crystal & space group & case & functional & result \\
\hline
(100)-oriented Sr2TiMoO6 surface & C2/m, No. 12 & top layer 2 O, then Sr2TiMoO2 & r2SCAN+U & outward relaxation of surface O atoms relative to the slab center -0.20 Å \\
(101)-oriented Cr3Si4 surface & I4/mmm, No. 139 & top layer Si, then Cr, Si, Cr, Si and Cr & DFT (r2SCAN) & outward relaxation of surface Si atoms relative to the slab center -0.06 Å \\
(010)-oriented Ba7Ga4Sb9 surface & Pmmn, No. 59 & top layer Ba, then Sb and 2 Sb & r2SCAN+rVV10 & outward relaxation of surface Ba atoms relative to the slab center -0.41 Å \\
(11-21)-oriented Co3N surface & P6_322, No. 182 & top layer half a layer of N, then 3 Co & DFT (r2SCAN) & outward relaxation of surface N atoms relative to the slab center -0.15 Å \\
2H-BaNiO3 & P63/mmc & (11-20) surface, ending in O over BaNiO & r2SCAN+U & outward relaxation of surface O atoms relative to the slab center -0.14 Å \\
(100)-oriented La4Os6O19 surface & I23, No. 197 & top layer 2 O, then O & DFT (r2SCAN) & outward relaxation of surface O atoms relative to the slab center -0.05 Å \\
(101)-oriented PtS surface & P4_2/m, No. 84 & top layer Pt, then 2 S & DFT (r2SCAN) & outward relaxation of surface Pt atoms relative to the slab center -0.29 Å \\
KY(SeO3)2 & Pnma & (100) surface, ending in Se over O, 2 O and Y & DFT (r2SCAN) & outward relaxation of surface Se atoms relative to the slab center -0.22 Å \\